Simulation summary

tetragonal Ni<sub>5</sub>Pt<sub>3</sub>Mn<sub>2</sub> in No. 123
functional: SevenNet-0 (machine-learned potential)
bulk modulus K: 219 GPa

rhombohedral Nb<sub>2</sub>LiKO<sub>6</sub> in No. 146
functional: SevenNet-0 (machine-learned potential)
bulk modulus K: 43 GPa

Ca2Ge3O8 in C2/m
functional: DFT (PBEsol)
bulk modulus K: 141 GPa

orthorhombic AuFrSe in No. 63
functional: PET-MAD-S 1.6 (machine-learned potential)
remark: doubtful: it relaxed to a cell whose proportions differ from the given one's by over 8%
bulk modulus K: 12 GPa

orthorhombic Ga<sub>6</sub>AuRu<sub>5</sub> in No. 71
functional: DFT (PBEsol)
bulk modulus K: 211 GPa

orthorhombic AuPd<sub>4</sub>W in No. 47
functional: SevenNet-0 (machine-learned potential)
bulk modulus K: 184 GPa

monoclinic Mo<sub>3</sub>Zr<sub>2</sub>Ge<sub>4</sub> in No. 14
functional: PET-OMat-S (machine-learned potential)
bulk modulus K: 160 GPa

Ta4W2Mo3 in P-3m1
functional: PET-OMat-S (machine-learned potential)
bulk modulus K: 234 GPa